crystal & system & method & remark & initial-state ΔBE(Zn 1s) vs. the Zn mean in the defect-free film [eV] & initial-state ΔBE(Zn 1s) vs. the same atom without the defect [eV] \\
\hline
amorphous InGaZnO4 with a low mass density of 5.24 g cm⁻³ & Zn atom (neighbours O at 1.98, 2.04, 2.09 and 2.14 Å; nearest metal Zn at 2.90 Å; 1.67 Å from the defect) at an O vacancy (charge +2; the missing O was bonded to 2 Ga and 1 Zn; nearest metals Zn at 1.7 Å, Ga at 2.6 Å, Ga at 2.8 Å, Ga at 3.6 Å and Ga at 3.7 Å) & DFT (r2SCAN) & not checked against measurements; a learned potential made the glass; includes a lasting rearrangement of the glass; without the cell's charged background, about 0.2 eV higher per unit of positive charge; with the core hole its sign may differ & 0.67 & 0.47 \\